{"formula": "Eu", "sg": "P63/mmc", "lab value": "Eu (bcc, Im-3m): ordered moment 5.9 μB (for Eu, helicoidal structure)", "xc": "WC", "DOS near EF (about ±0.2 eV) [states/eV per atom]": 1.515, "Fermi-surface average of vF [10⁵ m/s]": 2.976, "spin polarization ratio near the Fermi energy [%]": 26.64, "largest local spin magnetic moment μ_spin [μ_B]": 6.847}
{"formula": "W2Mo2SeTe7", "sg": "Cm, monoclinic", "case": "(100) biaxial strain, ε = +1%", "xc": "PBEsol+DMFT", "largest screened d-shell local moment in the paramagnetic phase [μ_B]": 0.031, "largest instantaneous d-electron local moment [μ_B]": 1.784}
{"formula": "Hg2Mg2S3Te", "sg": "P4mm", "xc": "PBEsol", "reflectivity at 589 nm [%]": 29.50, "refractive index at 589 nm": 2.908, "589 nm extinction coefficient": 1.108, "refractive index at 193 nm": 1.829, "193 nm extinction coefficient": 1.863}
{"formula": "MgZnHg2Te4", "sg": "I-42m, tetragonal", "case": "(001) biaxial strain, ε = +1%", "xc": "r2SCAN", "calculated band gap [eV]": 0.76}